Computed values

α-cristobalite SiO2(101) with a single-silanol density of 4.9 nm⁻², reaction OH* + AcOH → OAc* + H2O (surface group's replacement), in-plane supercell area of 1.63 nm²; transition-state theory on HSE06-D3(BJ)//r2SCAN+rVV10 with a ωB97M-V cluster correction (remark: not checked against measurements); log10 of the rate constant (s⁻¹) for reaction from the adsorbed state at 300 °C 1.8; log10 of the rate constant (s⁻¹) for reaction from the adsorbed state at 400 °C 3.4
CoSi2 (Fm-3m), randomly placed Ir atoms on Co sites, 2.9 per 100 lattice sites, or 9% of the Co sites, atoms at rest, averaged over directions; PBEsol + Kubo-Greenwood (remark: the extrapolation to zero broadening is over 20% unsure); ρ_0 7.0 μΩ-cm; residual resistivity per unit defect concentration 2.4 μΩ cm per % of sites
V (Im-3m), interstitial Cl, most stable site, Cl next to 6 V; r²SCAN (remark: run without spin, though r2SCAN would give the crystal moments); smallest ħω of the three localized Cl modes in a rigid host lattice 45 meV; Cl LVM energy (middle of 3 modes, fixed host) 45 meV; energy of the highest of the three local vibrational modes of Cl in a frozen host lattice 59 meV
Na2Si2O5 (amorphous), reaction Na-O + H2 → Na-H + H-O of one molecule with one Na-O bond, at one 2.41 Å bond picked for a low transition state, with the attacked Na bonded to 4 O, and the leaving O to 1 Si and 4 Na at angles of 76°, 89°, 112° and 137° to the bond; r2SCAN+rVV10 (remark: this method missed its lab check on reaction energies; a learned potential made the glass; other bonds change too; the search is unsure in glasses with a metal); G(products) − G(reactants) at 25 °C with each gas at 1 bar 1.79 eV; G(products) − G(reactants) at 400 °C with each gas at 1 bar 2.24 eV; G(products) − G(reactants) at 900 °C with each gas at 1 bar 2.84 eV